AlRh6Sc5 (Immm, no. 71) by r2SCAN meta-GGA => CIELAB lightness L* 73, CIE 1976 a* coordinate 5, color parameter b* 15, CIELAB chroma C* 16
As2BaCrO8 (C2/m, no. 12) by r2SCAN+U => C46 -6.9 GPa